Calculations on VNb2Mn3 (I4/mmm, tetragonal) (on the lattice of TaNb2Mn3) with BEEF-vdW yield a D(E) averaged from about 0.4 eV below to about 0.4 eV above EF of 0.616 states/eV per atom.